Simulation summary

We ran HSE on Mo$_\text{Pb}$ in ordered PbZr$_{0.5}$Ti$_{0.5}$O$_3$ (R3m) (on the 3a site with 9 O neighbours at a mean 2.77 Å) (remark: this charge state isn't settled) and found that its nearest-neighbor Mo-O distance (charge state -3) is 2.10 Å and its Δr(Mo) from the lattice site, q = -3 is 1.43 Å.
We ran HSE on Mo$_\text{Ba}$ in rhombohedral BaTiO$_3$ (remark: this charge state isn't settled) and found that its nearest-neighbor Mo-O distance (charge state +4) is 1.64 Å, its Δr(Mo) from the lattice site, q = +4 is 1.17 Å, its nearest-neighbor Mo-O distance (charge state +3) is 1.64 Å, its Δr(Mo) from the lattice site, q = +3 is 1.10 Å, its nearest-neighbor Mo-O distance (charge state +2) is 1.97 Å and its Δr(Mo) from the lattice site, q = +2 is 1.14 Å.